Calculated properties

Q: What does r²SCAN+rVV10 give for one Cl2 molecule on free-standing pristine hexagonal bilayer SiO2 (at the transition state for passing through)?
A: The pore dilation, mean in-plane movement of the nearest O atoms away from the guest is 0.12 Å and the pore dilation, mean in-plane movement of the nearest Si atoms away from the guest is 0.05 Å.